Computed values

Crystal & Symmetry & Case & Method & Computed VBM–CBM gap [eV] \\
\hline
LaIrIn$_{5}$ & No. 123 & - & HISS+SOC & 0.00 \\
La$_{2}$PSe & No. 123 & - & LDA+SOC & 0.00 \\
BAlAs$_{2}$ & No. 25 & under biaxial strain of -1.5% in the (001) plane & r²SCAN & 0.57 \\
Rb2FCl & R-3m & - & PBEsol+D3 & 4.84 \\